Computed values

DFT-r2SCAN run on CaMgRh3Si [R-3m] finished: density = 6.88 g/cc, energy of cohesion = 4.79 eV atom⁻¹, density of states at the Fermi level = 0.46 per eV per atom
r2SCAN+U run on CuCoMnF6 [P1] finished: heat of formation = -2.36 eV atom⁻¹
r2SCAN+rVV10 run on GeC₃P [C2/m] finished: magnetic moment per atom = 0.00 μB per atom
DFT-r2SCAN run on Bi₂Nb [C2/m] finished: rigidity modulus = 56 GPa, Young's modulus of elasticity = 138 GPa
r2SCAN+rVV10 run on Mg₃PoSe₂ [Cc] finished: magnetic moment per atom = 0.00 μB per atom
r2SCAN+rVV10 run on GaBa₃Li₅ [P-62m] finished: mean atomic volume = 34.4 Å³ per atom
PBEsol+DMFT at 600 K with a fixed double counting run on ThCr2Si2-type Co₂SrP₂, double counting: fixed, kelvin: 600 finished: percentage of magnetic-ion-derived states at the poorer edge of the DMFT gap Eg, reported as 0 if Eg is zero or set by a wide band = 0.0 %
DFT (LDA) run on IrBa₃Si₃N₃ [P6₃/m] finished: theoretical E_gap = 0.00 eV
DFT-r2SCAN run on Ni2ZnB [Amm2] finished: bulk modulus K = 190 GPa
DFT-r2SCAN run on NbTiBa₂O₆ [Fm-3m] (remark: the magnetic order is undecided) finished: magnetic moment per atom = 0.03 μB per atom
DFT-r2SCAN run on VO₂(B) finished: μ0M = 0.34 T, magnitude of the spin polarisation P at the Fermi energy = 100 %, energetic preference for ferromagnetism over the lowest-lying alternative ordering = 10 meV per magnetic atom
DFT-HSE06 run on SnSrLi₂ [P6₃mc] finished: theoretical E_gap = 0.43 eV
PBE+U run on CsCr3O8 [P-3m1] finished: density = 3.19 g/cc
r2SCAN+rVV10 run on CuLu₂TlS₄ [P2/m] finished: mean atomic volume = 21.9 Å³ per atom
DFT-r2SCAN run on PdBa₂TeO₆ [Fm-3m] finished: density = 7.06 g/cc, energy of cohesion = 4.65 eV atom⁻¹
r2SCAN+U+rVV10 run on FeKCl₄ [C2] finished: theoretical smallest direct gap = 2.64 eV
DFT-r2SCAN run on Be₅Ni₂Co₃ [P4/mmm] finished: mean atomic volume = 8.6 Å³ per atom
DFT-r2SCAN run on VFe₂Ge [Fm-3m] finished: magnetic moment per atom = 0.00 μB per atom
r2SCAN+rVV10 run on BaV3S6I2 [P321] finished: heat of formation = -1.26 eV atom⁻¹
DFT-r2SCAN run on Be₂Cu [Fd-3m] finished: magnetic moment per atom = 0.00 μB per atom
DFT-r2SCAN run on Ru₅Ta₂B₄ [Pbam] finished: magnetic moment per atom = 0.00 μB per atom
DFT-PBE run on K₂B₃H₁₁ [Cm] finished: mean atomic volume = 12.1 Å³ per atom
derived from diffusion Monte Carlo on cohesion (with LDA's fixed nodes, against r2SCAN+rVV10) run on As₂Se₃ [P-3m1] finished: DMC lowering of the cohesive energy = 0.23 eV atom⁻¹
r2SCAN+U fit to orders run on NiAgF₃ [Cmcm] finished: Weiss temperature θ from a fit to spin-configuration energies = -46 K